Computed values

At the r2SCAN meta-GGA level, the (114) facet of Mn5SiB2 (space group I4/mcm) shows a surface energy per unit area of 2.38 J/m².

At the r2SCAN meta-GGA level, Mo5Os4Ir15 (space group P-3m1) shows a B0 of 376 GPa.

According to HSE06 hybrid DFT, Ba4Sr3O2(O2)5 (space group C2/c) has an atomic volume of 16.9 Å³ per atom.

At the r2SCAN meta-GGA level, Sr4Sb6O19 (space group I23) shows a G-modulus of 50 GPa and a modulus of elasticity of 127 GPa.

According to r2SCAN meta-GGA, Ta2Bi2N (space group P-3m1) has an atomic volume of 21.0 Å³ per atom.

At the r2SCAN meta-GGA level, the (103) facet of Mo9Zn7Al20 (space group Fmmm) shows a workfunction of 4.43 eV.

At the r2SCAN meta-GGA level, Ca3MgO (space group Pm-3m) shows a ΔEf of -1.24 eV atom⁻¹.

According to r²SCAN+U, Mn7CrSi16O40 (space group P1) has a ρ of 4.08 g cm⁻³ and an energy relative to the most stable decomposition products of 86 meV per atom.

According to r²SCAN+rVV10, Bi2SbSe4 (space group C2/m) has a B0 of 41 GPa.

According to r²SCAN+rVV10, MgGa4As2S4 (space group I-42d) has an atomic volume of 22.1 Å³ per atom.

At the r²SCAN+rVV10 level, KBiTe2 (space group R-3m) shows a ρ of 5.75 g cm⁻³, an energy relative to the most stable decomposition products of -60 meV per atom and a cohesive energy (E_coh) of 2.85 eV atom⁻¹.

According to HSE06 hybrid DFT, Sr3Ga2O6 (space group I4/mmm) has a calculated direct band gap of 3.59 eV, a ρ of 5.54 g cm⁻³ and an energy relative to the most stable decomposition products of 40 meV per atom.

According to r2SCAN meta-GGA, NbMn6RuAs2 (space group P4mm) has an atomic volume of 14.8 Å³ per atom.

According to r²SCAN+U, Mn2ScSbO6 (space group P1) has a B0 of 140 GPa.

At the r2SCAN meta-GGA level, ErMo15C8 (space group Cm) shows a G-modulus of 146 GPa and a modulus of elasticity of 374 GPa.

At the r²SCAN+rVV10 level, ordered TiTe1.5S0.5 (space group Pm) shows a ΔEf of -1.00 eV atom⁻¹.

Experimentally, Co2O3 (phase not stated) has a density of 5.18 g/cm³ (288 to 298 K). At the r2SCAN meta-GGA level, Co2O3 (space group Pbcn) shows a ρ of 6.76 g cm⁻³, an energy relative to the most stable decomposition products of 43 meV per atom and a cohesive energy (E_coh) of 4.88 eV atom⁻¹.

At the r2SCAN meta-GGA level, the neutral O vacancy in LiAlO2 (space group P41212) (O-rich) shows a formation energy of 6.75 eV.

At the r²SCANh level, PaCoSn (space group F-43m) shows a ρ of 10.51 g cm⁻³ and an energy relative to the most stable decomposition products of -72 meV per atom.

At the r2SCAN meta-GGA level, Hf4Ti3In2PbB6N2 (space group P3m1) shows a ρ of 9.72 g cm⁻³, an energy relative to the most stable decomposition products of 55 meV per atom, a cohesive energy (E_coh) of 6.22 eV atom⁻¹ and an electronic density of states at the Fermi level N(EF) of 0.23 per eV per atom.

At the HSE06+TS (on r²SCAN+rVV10's structures) level, BaCrP (space group P4/nmm) (scheme: MBD-FI, parts: layers) shows an exfoliation energy from HSE06 with the Tkatchenko–Scheffler correction of 84.2 meV/Å².

According to r2SCAN meta-GGA, the (110) facet of Mn3Fe (space group Pmmm) has a r2SCAN energy change on adsorption of NH3 without dissociation of -0.78 eV.

According to the study of a molecule's splitting in DFT (r²SCAN, on a path from the gas that only a learned potential relaxed), the (100) surface of La3AlBr3 (space group Pm-3m) (remark: on the La2AlBr side of (100)) has a dissociative adsorption barrier of gas-phase H2 (r2SCAN) of 0 eV.

At the DFT (PBEsol) level, MgHf4Nb6Sn4C8 (space group P2/m) (compare: mixture) shows a volume calculated with the PBEsol functional of 15.15 Å³ per atom and an E_f (PBEsol) of -0.652 eV atom⁻¹.